First-principles data

With HSE06, we obtain for the (100) Si2CGe surface (space group Fmm2, No. 42) (t_film = 12.2 Å) a CBM depth below vacuum of 3.82 eV.

With MS-B86bl, we obtain for the (010) FrRbCu2Te2 surface (space group Cm, No. 8) (t_film = 8.7 Å) a CBM depth below vacuum of 1.87 eV.